Computed values

Q: What does r2SCAN meta-GGA give for Cr2S4Ti (Cm, no. 8)?
A: The elastic constant (C44) is 60.1 GPa, the elastic constant (C55) is 53.5 GPa, the elastic constant (C66) is 29.9 GPa, the elastic constant (C15) is -9.2 GPa, the elastic constant (C25) is 7.1 GPa and the elastic constant (C35) is 3.4 GPa.

Q: What does r2SCAN meta-GGA give for Pd4Ga3Al (R3)?
A: The states at the Fermi level per eV per atom of its element (Pd 4d) is 0.16, the states at the Fermi level per eV per atom of its element (Ga 4s) is 0.067, the states at the Fermi level per eV per atom of its element (Ga 4p) is 0.25 and the states at the Fermi level per eV per atom of its element (Al 3p) is 0.22.

Q: What does r²SCAN+rVV10 give for Y2In3PuTe6 (C2/m)?
A: The mean Bader basin volume (Y) is 16.8 Å³, the mean Bader basin volume (In) is 29.5 Å³, the mean Bader basin volume (Pu) is 23.5 Å³ and the mean Bader basin volume (Te) is 43.0 Å³.

Task: estimate the r2SCAN meta-GGA result for NiPd2Zn3Zr3 (P-62m, no. 189).
Answer: formation energy -0.53 eV/atom

Q: What does r2SCAN meta-GGA give for La2AgAl3 (Fmmm)?
A: The permittivity at 633 nm (ε1) is -0.20 and the permittivity at 633 nm (ε2) is 17.

Task: estimate the r2SCAN meta-GGA result for Ag5BaIn (I-4m2, no. 119).
Answer: states at the Fermi level 0.31 per eV per atom

Q: What does r2SCAN meta-GGA give for Co3CrIr12 (P4/mmm, no. 123)?
A: The sizes of spin moments (with spin-orbit coupling, Cr) is 2.28 μB, the sizes of spin moments (with spin-orbit coupling, Co) is 1.91 μB and the net spin moment (with spin-orbit coupling) is 1.36 μB per formula unit.

Task: estimate the r2SCAN meta-GGA result for CdO7Rb4Si2 (P-1, no. 2).
Answer: electron mass (at 19° from [111]) 0.50 m_e, electron mass (at 17° from [1−11]) 0.57 m_e and electron mass (at 12° from [10−1]) 0.62 m_e

Q: What does r²SCAN+rVV10 give for Ca2Cl5Na (Cmcm, no. 63)?
A: The volume is 29.6 Å³/atom.

Task: estimate the r2SCAN meta-GGA result for CuRu4Y5 (P4/mmm, no. 123).
Answer: permittivity at 633 nm (ε1) -0.43 and permittivity at 633 nm (ε2) 14

Q: What does r2SCAN meta-GGA give for Nb4O6Sr (P4/mmm, no. 123)?
A: The states at the Fermi level per eV per atom of its element (Sr 4d) is 0.028, the states at the Fermi level per eV per atom of its element (Nb 4d) is 0.47 and the states at the Fermi level per eV per atom of its element (O 2p) is 0.044.

Task: estimate the r2SCAN meta-GGA result for AgF6SbSe2 (C2/c, no. 15).
Answer: nearest neighbours (Sb–F) 1.89 Å, nearest neighbours (Se–Se) 2.35 Å, nearest neighbours (Ag–F) 2.41 Å and nearest neighbours (Ag–Se) 2.78 Å

Q: What does r2SCAN meta-GGA give for Nd4O14TiZr3 (R-3m, no. 166)?
A: The distance to the next valence band is 0.05 eV.

Q: What does r2SCAN meta-GGA give for PRhSe (P2_1/c, no. 14)?
A: The nearest neighbours (Rh–P) is 2.31 Å and the nearest neighbours (P–Se) is 2.33 Å.

Q: What does r2SCAN meta-GGA give for PbPd6Th (P4/mmm, no. 123)?
A: The formation energy is -0.64 eV/atom.

Q: What does r2SCAN meta-GGA give for SrLaAgSi3 (Fmmm)?
A: The unscreened plasma energy of free electrons is 2.82 eV, the least unscreened plasma energy over polarisations is 2.06 eV, the lowest plasmon is 13.23 eV, the sunlight absorbed by an opaque piece is 56 %, the daylight through a 10 nm film is 27 % and the width of hyperbolic range is 0.00 eV.